Computed values

[r2SCAN-D4//ωB97X-D3(BJ)] gas-phase dissociative ionization e⁻ + SiMe2Ph → SiMePh⁺ + CH3 + 2 e⁻ (remark: not checked against measurements): reaction threshold energy from thermochemistry at 0 K = 9.88 eV
[DFT (r2SCAN)] amorphous In-Ga-Zn oxide (In:Ga:Zn = 2:2:1), O atom (bonded to 2 In and 1 Ga; 3.47 Å from the defect) at interstitial H (charge -1; as H on metal; nearest metals In at 1.7 Å, In at 3.1 Å, In at 3.2 Å, Ga at 3.4 Å and Ga at 3.5 Å) (remark: such values missed their lab check; a learned potential made the glass; usually not the lowest form at this charge; includes a lasting rearrangement of the glass): ¹⁷O QCC (C_Q) = 5.24 MHz, EFG asymmetry parameter η = 0.67
[ωB97M-V//ωB97X-D3(BJ)] the gas-phase dissociative electron attachment e⁻ + CH2=C=CH2 → CH2C≡CH + H⁻, parent molecule: allene (remark: not checked against measurements): reaction threshold energy from thermochemistry at 0 K = 3.12 eV
[G0W0@r2SCAN + r2SCAN relaxation energies] HfZrO4 (#4), Au_Zr center, an ordered alloy (remark: spin-orbit coupling matters here, and is left out; less sure for a partly filled d or f shell; the host's gap may be too narrow; not converged with the cell's size; not checked against measurements): (0/+) defect level above the top of the valence band = 1.25 eV, acceptor ionization energy (-/0) = 1.37 eV, (2-/-) defect level above the top of the valence band = 2.85 eV, (3-/2-) defect level above the top of the valence band = 3.29 eV
[r2SCAN+rVV10//rev-vdW-DF2] the reaction SiBr(CH3)3* → SiBr(CH3)2* + CH3* on Mo(110) (remark: the same calculation in rev-vdW-DF2 missed its lab check; the path may rise further; only an estimate, as no saddle converged; further bonds break past the saddle; the top lies below the separated reactants or products): activation energy from the adsorbed reactant = 0.30 eV, transition-state energy relative to the gas-phase reactant = -0.64 eV
[r2SCAN+rVV10] GaN in the flat-layer P6_3/mmc-type hexagonal structure (planarity imposed), 33.3% of cation sites occupied by Y, clamped to the wurtzite phase's (0001) plane at -2% biaxial strain, one quasi-random Ga32Y16N48 cell (remark: not checked against measurements): energy relative to the wurtzite film = 401.7 meV per formula unit
[r2SCAN+rVV10//rev-vdW-DF2] Sc5Si3 (P63/mcm) (remark: not checked against measurements; counts from a magnetic state of an element, which rev-vdW-DF2 finds nonmagnetic): ΔG_f(200 °C), harmonic approximation = -0.830 eV atom⁻¹, ΔG_f(300 °C), harmonic approximation = -0.829 eV atom⁻¹, ΔG_f(400 °C), harmonic approximation = -0.827 eV atom⁻¹
[scalar-relativistic LDA] single gas-phase pair of neutral Co and Ni atoms, lowest electronic state found, relative to the separate atoms (remark: not checked against measurements): potential energy of interaction with the atoms 0.6 Å apart = 601.3 eV, potential energy of interaction with the atoms 0.7 Å apart = 333.5 eV, potential energy of interaction with the atoms 0.8 Å apart = 194.4 eV, potential energy of interaction with the atoms 0.9 Å apart = 115.1 eV, potential energy of interaction with the atoms 1 Å apart = 66.66 eV, potential energy of interaction with the atoms 1.1 Å apart = 37.55 eV
[hybrid DFT (HSE06)] theta-Al2O3 (C2/m), vacancy of Al next to a vacancy of O, charge +2, spin 3/2, on the Al site with 4 O at a mean 1.77 Å and the O site with 3 Al at a mean 1.83 Å, about Cs symmetry, nucleus: O with 3 Al at 1.80 to 1.94 Å, 2.98 Å from the atom with the most spin, mean of 2 alike (remark: the ground state is unsure): principal component of A(¹⁷O) with the smallest absolute value = 13.1 MHz, oxygen-17 hyperfine interaction tensor eigenvalue with the middle absolute value = 13.6 MHz, principal component of A(¹⁷O) with the largest absolute value = -68.8 MHz, core correction A_1c to the ¹⁷O Fermi-contact hyperfine coupling = 23.2 MHz
[transition-state theory on HSE06-D3(BJ)//r2SCAN+rVV10] amorphous SiO2 with 4.1 OH/nm², reaction O-H* + O-SiH3* → (O)2SiH2* + H2 (later ligand exchange; following O-H* + SiH3(NiPr2) → O-SiH3* + HNiPr2; the grafted Si is bonded to one O of the surface), 1.45 nm² cell (remark: r2SCAN+rVV10 missed its lab check on barriers; one patch of a glass that a learned potential made): lg(k/s⁻¹) at 100 °C = -4.3, lg(k/s⁻¹) at 200 °C = -1.1, lg(k/s⁻¹) at 300 °C = 1.0, lg(k/s⁻¹) at 400 °C = 2.4
[DD-PBE0] an O vacancy holding one H in amorphous In-Zn oxide (In:Zn = 1:2) (remark: a learned potential made the glass; not checked against measurements): standard deviation among sites of the energy per H to fill the vacancy from gaseous H2, empty vacancy at q = 0, filled vacancy at q = +1, Fermi level at the conduction band edge = 0.36 eV, standard deviation among sites of the energy per H to fill the vacancy from gaseous H2, empty vacancy at q = +2, filled vacancy at q = +1, Fermi level at the conduction band edge = 0.42 eV
[PBE0-D3(BJ)//ωB97X-D3(BJ)] the gas-phase dissociation Ge(vinyl) → Ge + C2H3 (remark: not checked against measurements; an atom's spin-orbit lowering may be too small): bond strength (BDE, 0 K) = 3.01 eV
[DFT (r2SCAN)] wurtzite AlN (#186), As_Al center, in its lowest form at each charge (remark: not checked against measurements): lowest of the three principal elastic dipole components, charge -2, Fermi level pinned to the VBM (positive = lattice dilation) = 11.2 eV, middle of the three eigenvalues of the elastic dipole P, charge state q = -2, Fermi level pinned at the VBM, P > 0 for expansion = 20.0 eV, largest principal value of the elastic dipole tensor in charge state -2 with the Fermi level at the VBM (positive for lattice expansion) = 26.3 eV
[ωB97M-V//ωB97X-D3(BJ)] gas-phase dissociative electron attachment e⁻ + GaCl2(NMe2) → GaCl2⁻ + NMe2 (remark: not checked against measurements): reaction threshold energy from thermochemistry at 0 K = 0.02 eV
[r2SCAN+rVV10] scandium and tantalum co-doped o-HfO2 (Pbcn), dopant contents 6.25% Sc and 6.25% Ta of cation sites, stress-free, one quasi-random Hf28Sc2Ta2O64 cell: Q_Bader(Sc), mean = 2.15 e, Q_Bader(Hf), mean = 2.74 e, Q_Bader(Ta), mean = 3.05 e, Q_Bader(O), mean = -1.36 e
[HSE06 on r2SCAN geometries] amorphous In-Ga-Zn oxide (In:Ga:Zn = 3:1:2), O atom (bonded to 1 In and 2 Ga at 1.82 to 2.20 Å), defect-free, quenched sample 7 (remark: such values missed their lab check; a learned potential made the glass): ¹⁷O QCC (C_Q) = 5.20 MHz